{"formula": "RbBiF6", "sg": "R-3, No. 148", "case": "positive charge carriers (holes)", "xc": "HSE06+SOC", "remark": "The holes are so heavy that they may hop rather than move in bands, which the calculation assumes", "Seebeck coefficient at 300 K (doping 1e+18 per cm³) [μV/K]": 858, "Seebeck coefficient at 300 K (doping 1e+19 per cm³) [μV/K]": 660, "Seebeck coefficient at 300 K (doping 1e+20 per cm³) [μV/K]": 461, "Seebeck coefficient at 300 K (doping 1e+21 per cm³) [μV/K]": 264}